Simulation summary

r²SCAN predicts that rock-salt NiO has a largest site-resolved magnetic moment of 1.57 μB, a saturation magnetic polarisation J_s of 0.00 T and a min(E_non-FM) − E_FM of -168 meV per magnetic atom. As measured, it has an ordered moment of 1.77 μB (for Ni).

r²SCAN gives AlGaAu2Ca (P4/nmm) a calculated density of 8.75 g/cc, a formation energy ΔE_cp relative to the most competing phases of -6 meV per atom, a cohesive energy E_c of 3.73 eV/atom and a density of states at the Fermi energy of 0.40 per eV per atom.

GGA-PBE gives SnBaPo2 (R-3m) a calculated density of 6.79 g/cc and a cohesive energy E_c of 3.27 eV/atom.

r²SCAN predicts that AlPd2Lu (Fm-3m) has an E_form of -0.92 eV/atom.

r2SCAN+U predicts that FeCuCsF6 (C2/c) has a computed bandgap energy of 1.08 eV.

r2SCAN+rVV10 gives Ru2SrAs2 (I4/mmm) a B_0 of 86 GPa.

r2SCAN+rVV10 gives AuLiCs2S2 (Cccm) an E_form of -1.15 eV/atom.

GGA-PBE gives GdCsS2 (P6_3/mmc) a calculated density of 4.89 g/cc, a formation energy ΔE_cp relative to the most competing phases of -133 meV per atom and a cohesive energy E_c of 4.48 eV/atom.

HSEsol gives HgAl2Te4 (I-4) a computed smallest direct gap of 1.95 eV, a computed energy gap including spin-orbit interaction of 1.63 eV, a calculated density of 5.75 g/cc and a formation energy ΔE_cp relative to the most competing phases of -29 meV per atom. In the lab, it shows a density of 5.81 g/cm³ (defect chalcopyrite, structure assignment marked uncertain).

vdW-DF-cx predicts that PaSr2N2 (P-3m1) has an atomic volume of 21.6 A^3/atom.

r²SCAN predicts that spinel Ti2CuS4 has an E_form of -1.36 eV/atom.

HSEsol gives Tl3SbS3 (R3m) an atomic volume of 27.4 A^3/atom.